Simulation summary

At the transition-state theory with Eckart tunneling on r²SCAN-D4//ωB97X-D3(BJ) level, the protonolysis reaction NiCl2(g) + HBr(g) → NiBrCl(g) + HCl(g) (remark: the same calculation in ωB97M-V missed its lab check on rates; overstated, as the saddle lies below the reactants) shows a common logarithm of the high-pressure limiting rate coefficient in cm³ molecule⁻¹ s⁻¹ at 100 °C of -9.5, a common logarithm of the high-pressure limiting rate coefficient in cm³ molecule⁻¹ s⁻¹ at 200 °C of -9.5, a common logarithm of the high-pressure limiting rate coefficient in cm³ molecule⁻¹ s⁻¹ at 300 °C of -9.5 and a common logarithm of the high-pressure limiting rate coefficient in cm³ molecule⁻¹ s⁻¹ at 400 °C of -9.5.

At the r²SCAN molecular dynamics level, the recoil ejection of Br from the surface of restructured form of amorphous Al2O3 with OH, subsequently with OH swapped for Br at 0.9/nm² (PKA: Br with 1 Br–Al bond to the surface, depth from topmost atom: 0.55 Å, E_PKA = 6.992 eV, direction: outward normal, cell: 1.11 nm², temperature: 0 K, one trajectory) (remark: the fragment may still share charge with the slab where its flight was stopped; a learned potential made the glass) shows a net upward shift of the bromine atom 113.8 fs into the trajectory of 3.53 Å and a net upward shift of the bromine atom 134.8 fs into the trajectory of 4.02 Å.

According to r²SCAN + Landauer transport, N solute at the Σ = 27 (115)[1-10] symmetrical tilt boundary in face-centred cubic Cu (interstitial, 1.0 solute atoms/nm²) (remark: this method missed its lab check on pure metals' clean boundaries; may depend on the cell's size; may not be converged; the boundary changed form in its last relaxation) has an added area-specific resistance vs. the undoped boundary of 0.159 fΩ m², a Sharvin-corrected specific resistance of 0.281 fΩ m², a mean electron reflectivity of 24.1 % and a specific Landauer conductance (per unit area) of 0.8573 ×10¹⁵ S/m².

At the transition-state theory on RPBE//r²SCAN+rVV10 level, the reaction O-BCl2* + H2 → O-BHCl* + HCl (co-reactant's ligand exchange; following O-H* + BCl3 → O-BCl2* + HCl; the grafted B is bonded to one O of the surface) on hydroxylated α-cristobalite SiO2(101) (single silanols, 4.9 OH/nm²) (A_cell = 1.63 nm²) (remark: r2SCAN+rVV10 missed its lab check on barriers) shows a log10 of the reaction rate per free site (s⁻¹) from the gas phase at 1 Torr and 100 °C of -17.7, a log10 of the reaction rate per free site (s⁻¹) from the gas phase at 1 Torr and 200 °C of -13.2, a log10 of the reaction rate per free site (s⁻¹) from the gas phase at 1 Torr and 300 °C of -10.2 and a log10 of the reaction rate per free site (s⁻¹) from the gas phase at 1 Torr and 400 °C of -8.1.

According to HSE06 on r²SCAN geometries, an H atom (of a hydroxyl; nearest O at 0.980 and 1.82 Å; its O has Zn at 1.93 Å (which has 4 O), Zn at 1.94 Å (4 O)) at interstitial H (charge -1; as a hydroxyl; nearest metals Zn at 2.5 Å, Zn at 2.6 Å, Zn at 2.7 Å, In at 2.9 Å and Zn at 3.2 Å) in amorphous In-Zn oxide (In:Zn = 1:1) (remark: such values missed their lab check, which had only other elements; a learned potential made the glass; it may ionize in a larger cell; metals trap two of the electrons, and in HSE06 such forms are almost never as stable as charge +1) has a ²H C_Q of 0.245 MHz and an EFG asymmetry parameter η of 0.08.

According to DD-r²SCAN, As-site Si next to the As vacancy in zinc blende gallium monoarsenide (F-43m, #216) (minimum-energy configuration at every charge state) has a lowest of the three principal elastic dipole components, charge +2, Fermi level pinned to the VBM (positive = lattice dilation) of 8.5 eV, a middle principal elastic dipole moment at charge +2, Fermi level at VBM (sign convention: positive expands the crystal) of 9.9 eV and a highest principal component of the elastic dipole tensor, P_max (charge state +2, Fermi level at the valence band maximum, positive for expansion of the host) of 10.4 eV.

At the r²SCAN+rVV10//rev-vdW-DF2 level, the N2O* → N2* + O* step on an Rh(111) slab with 2.5 Me-amd per nm² already adsorbed (1.57 nm² cell, Me-amd: N,N'-dimethylacetamidinate) (remark: the same calculation in rev-vdW-DF2 missed its lab check on clean surfaces' barriers; the slab's lower magnetic state isn't used) shows an energy barrier for the surface reaction from the adsorbed initial state of 0.03 eV, an activation energy of the reverse reaction from the separately adsorbed products of 2.53 eV and a transition-state level on the energy profile, with the gas-phase reactant as zero of -1.05 eV.

At the r²SCAN ΔSCF on HSE06 geometries level, an O atom (bonded to 1 H at 0.96 Å, 2 Zn at 1.96 to 2.07 Å and 1 In at 2.21 Å; bonded to the added H; 2.9 Å into the amorphous InGaZn4O7 from the interface) at Mg on Zn's site with added H (charge +1; 2.2 Å into the amorphous InGaZn4O7 from the interface) in a stack of amorphous Al2O3 on amorphous InGaZn4O7 (remark: atoms' shifts narrowly missed their lab check; one small model of the interface) shows an O 1s core-level shift with respect to the mean binding energy in the interior of a-InGaZn4O7 without the defect of 1.84 eV.

According to HISS, La-site Bi in hexagonal lanthanum sesquioxide (P-3m1, #164) (spin magnetic moments of 0 and 1 μB in charge states 0 and -1, respectively, metastable in charge state 0) (remark: one charge is never the lowest (negative U); such values missed their lab check) has a structural relaxation energy of the q = 0 state from the atomic positions of the q = -1 state of 1.58 eV, a Huang–Rhys factor for lattice relaxation after the charge-state change -1 → 0, evaluated in charge state 0 of 64, a ħΩ (charge 0, 0/-1 configuration coordinate) of 21 meV and a ħΩ (charge -1, 0/-1 configuration coordinate) of 23 meV.

According to r2SCAN meta-GGA, Hf-site La next to the O vacancy in monoclinic hafnium(IV) oxide (P2_1/c, #14) (charge state -1, at the O site coordinated by 3 Hf at 2.04–2.14 Å) (remark: such values missed their lab check, which had only other elements; the frozen core may make Hf's shifts 10 to 20% too large) has an initial-state shift in Hf 4f core-electron binding energy (ΔCEBE) from its perfect-crystal value, for a single atom 2.6 Å from the defect center of -0.69 eV, an initial-state shift in Hf 4f core-electron binding energy (ΔCEBE) from its perfect-crystal value, for a single atom 2.8 Å from the defect center of -0.38 eV and an initial-state shift in Hf 4f core-electron binding energy (ΔCEBE) from its perfect-crystal value, for a single atom 4.0 Å from the defect center of -0.29 eV.

According to DD-r²SCAN + one-dimensional multiphonon theory with HSE06 coupling, La on Ca's site in CaF2 (Fm-3m) (net spin 0 μB at charge -1 and 1 μB at charge -2) (remark: such values missed their lab check badly, and real capture can be far faster) has an electron capture cross-section σ_n at room temperature via direct multiphonon emission, defect charge q = -1 before capture of 8.4e-21 cm².

According to HSE06 on r²SCAN+rVV10 geometries, vacancy-compensated Gd-doped HfO2 (monoclinic, P21/c) with 6.25% Gd on cation sites and 1.56% vacancies on O sites (coherent with the (001) plane of the polar phase at -3% biaxial strain, in its own most stable orientation, one SQS supercell (Hf30Gd2O63)) (remark: not checked against measurements) has a ΔE vs. polar Pca21 film of -34.6 meV per formula unit.

At the HSE06 on r²SCAN geometries level, Na interstitial at the C-core 90° Shockley partial dislocation in SiC (carborundum) (F-43m, #216) (Burgers vector 1/6⟨112⟩, line along ⟨110⟩, glide plane (111), core structure: glide set, with the double-period reconstruction, one defect per 12.3 Å of line) (remark: not checked against measurements) shows a lowest-formation-energy charge state in the dislocation core, E_F at midgap of 1 e and a lowest-formation-energy charge state in the bulk crystal, E_F at midgap of 1 e.

At the HSE06 (partly with r²SCAN force constants) + T-matrix level, Mn at an interstitial site in diamond (carbon) (charge state +1) (remark: not checked against measurements; from a small supercell, whose images affect the defect strongly) shows a frequency of the lowest phonon-scattering resonance, sharp or broad, determined from scattering phase shifts of 6.1 THz.

At the HSE06 hybrid DFT level, Ga-site Al next to Ga-site Li in wurtzite gallium mononitride (charge -1, spin 1/2, about C1 symmetry, nucleus: N with 4 Ga at 1.95 to 1.96 Å, 2.99 Å from the atom with the most spin, the higher in isotropic coupling's size of 2 such) shows an a_iso(¹⁴N) of 4.24 MHz, a nitrogen-14 anisotropic hyperfine parameter (A∥ − a)/2 of 2.43 MHz, a quadrupolar coupling constant C_Q for nitrogen-14 of 0.19 MHz, an EFG asymmetry parameter η of 0.39, a site spin magnetisation (Voronoi-cell integration) of 0.042 electrons and a spin-up minus spin-down s occupation in the atom's PAW sphere of 0.002 electrons.

According to r²SCAN+rVV10, antimony cluster (n = 3) on a bare NiAl(110) substrate (minimum-energy configuration found, non-reacted with the surface) (remark: this method missed its lab check) has an E_b = [n E_adatom/slab − E_cluster/slab − (n − 1) E_slab]/n of 0.08 eV, an adatom detachment energy (one atom, final state an isolated adatom) of 0.15 eV and an E_b = (E_slab + n E_atom − E_cluster/slab)/n of 3.79 eV.

At the RPBE//rev-vdW-DF2 level, the reaction Al(C2H5)2(Cp)* → Al(C2H5)(Cp)* + C2H5* on Al/Cu-terminated θ-CuAl2(101) (remark: this method puts whole depositions too far uphill) shows a ΔE_r (each adsorbed species calculated separately) of -0.22 eV.

According to HSE06 hybrid DFT, Ir on Ti's site in tetragonal SrTiO3 (I4/mcm) (charge 0, spin 1/2, about C1 symmetry, nucleus: O with 1 Ti at 1.94 Å, 1 Ir at 1.97 Å and 2 Sr at 2.67 to 2.70 Å, 1.97 Å from the atom with the most spin, mean of 2 alike) (remark: some of the distortion may be the host's own) has a ¹⁷O principal hyperfine coupling constant (smallest in magnitude) of 6.53 MHz, a ¹⁷O HFC principal value A_ii (second largest in magnitude) of 8.24 MHz, a ¹⁷O principal hyperfine coupling constant (largest in magnitude) of -26.6 MHz and a core-polarization contribution to the ¹⁷O isotropic hyperfine coupling constant of 8.72 MHz.

At the r²SCAN+rVV10//rev-vdW-DF2 level, MoOCl3* + B* → MoOCl2* + BCl* on Mo(110) predosed to 23.2 B per nm² (slab cell with a surface area of 1.12 nm²) (remark: the same calculation in rev-vdW-DF2 missed its lab check on clean surfaces' barriers) shows an activation energy relative to the separately adsorbed reactants of 1.14 eV.

According to HSE06 hybrid DFT, N-site C next to N-site C in hexagonal boron nitride (at the measured lattice, charge +1, spin 1/2, about C2v symmetry, nucleus: B with 2 N at 1.42 to 1.43 Å and 1 C at 1.52 Å, 1.52 Å from the atom with the most spin, mean of 2 alike) has a ¹¹B quadrupolar coupling constant C_Q of 4.07 MHz, an EFG asymmetry parameter η of 0.09, a site spin magnetisation (Voronoi-cell integration) of 0.015 electrons, a spin-up minus spin-down s occupation in the atom's PAW sphere of -0.001 electrons and a p-orbital spin population in the atom's PAW sphere of 0.002 electrons.

According to RPBE//rev-vdW-DF2, the elementary step SiH4* → SiH3* + H* on the Co/Si-terminated CoSi(100) surface precovered by 3.2 Me-amd nm⁻² (1.56 nm² cell, Me-amd: N,N'-dimethylacetamidinate) (remark: it may split as it lands; the layer has a lower arrangement that the search missed; the reactant is unbound in this method, so this means little) has an energy barrier for the surface reaction from the adsorbed initial state of 0.46 eV.

According to r2SCAN meta-GGA, a freestanding 0.68 nm thick membrane with (112) surface orientation, made of NbAs (niobium monoarsenide) (I4_1md, #109) ([11-1] transport at 300 K, asymmetrically terminated film of 6 atomic planes, Nb-terminated top side decorated with ordered O adatoms at an areal density of 3.2 nm⁻²) (remark: not checked against measurements; magnetic here, unlike the bulk, perhaps spuriously; functionals differ widely on its moments; very sensitive to the Fermi level; for the clean film: gapped, so only thermal carriers conduct and the value is very unsure) has a ballistic conductance relative to the clean film along the same crystal direction of 0.868.

According to G0W0@ωB97X-D3(BJ)//ωB97X-D3(BJ), gaseous PCl5 (name: phosphorus pentachloride) has an IE of occupied level 1, numbered from the top with degenerate levels merged of 11.1 eV, an IE of occupied level 2, numbered from the top with degenerate levels merged of 11.8 eV, an IE of occupied level 3, numbered from the top with degenerate levels merged of 12.1 eV, an IE of occupied level 4, numbered from the top with degenerate levels merged of 12.4 eV, an IE of occupied level 5, numbered from the top with degenerate levels merged of 12.6 eV and an IE of occupied level 6, numbered from the top with degenerate levels merged of 13.5 eV.

According to r2SCAN meta-GGA, substitutional Si on the Zr site at the coherent (111) twin boundary with the mirror plane on the cation layer in ZrN (zirconium(III) nitride) (Fm-3m, #225) (remark: not checked against measurements; the reference site may not be converged; a lower structure may be missing) has an E_seg at the site nearest the fault plane, negative for binding of 0.487 eV, a segregation energy at the lowest-energy site near the fault (negative = bound) of -0.180 eV and a change in fault energy per 1% of sites, estimated for a dilute random solid solution of -0.4 mJ/m².